{"formula": "Ba₃CdO₄", "sg": "#221", "xc": "DFT (LDA)", "remark": "doubtful: the cell and its end members may not have kept one structure", "mixing enthalpy with respect to Fm3̄m CdO and Fm3̄m BaO [meV atom⁻¹]": 134.1}